According to r2SCAN+rVV10, K₆NbP₄ in P6₃mc, no. 186 has a net spin moment of 0.09 Bohr magnetons per atom.
At the r2SCAN+U+rVV10 level, TlGe₂VBr₈ in P-3, no. 147 shows a net spin moment of 0.00 Bohr magnetons per atom.
According to DFT (r2SCAN), Sc₂P in Pnma, no. 62 has a net spin moment of 0.12 Bohr magnetons per atom.
According to r2SCAN+U+rVV10, Fr₃Mn₂Cl₇ in I4/mmm, no. 139 has a net spin moment of 0.00 Bohr magnetons per atom.
According to r2SCAN+U+rVV10, Mn₅AuCl₁₂ in C2/m, no. 12 has a net spin moment of 0.00 Bohr magnetons per atom.
According to DFT (r2SCAN), EuRh2GeSi in I4mm has a net spin moment of 1.39 Bohr magnetons per atom.
At the DFT (r2SCAN) level, Mn₃Ni₇Ge₂ in I4/mmm, no. 139 shows a net spin moment of 1.28 Bohr magnetons per atom.
At the r2SCAN+rVV10 level, NpP2S6 in P42/m shows a net spin moment of 0.00 Bohr magnetons per atom.
At the DFT (r2SCAN) level, MgMnCu4 in F-43m shows a net spin moment of 0.70 Bohr magnetons per atom.
According to r2SCAN+U+rVV10, NiMn₂O₆ in C2/m, no. 12 has a net spin moment of 0.67 Bohr magnetons per atom.
According to DFT (r2SCAN), RuPt in P4/nmm, no. 129 has a net spin moment of 0.00 Bohr magnetons per atom.
At the DFT (r2SCAN) level, Pa₂O₂Se in P-3m1, no. 164 shows a net spin moment of 0.00 Bohr magnetons per atom.